First-principles data

According to WC, L12 TiCo3 in Pm-3m (-0.75% biaxial strain in the (001) plane) has a total magnetic moment per atom of 0.68 μB per atom.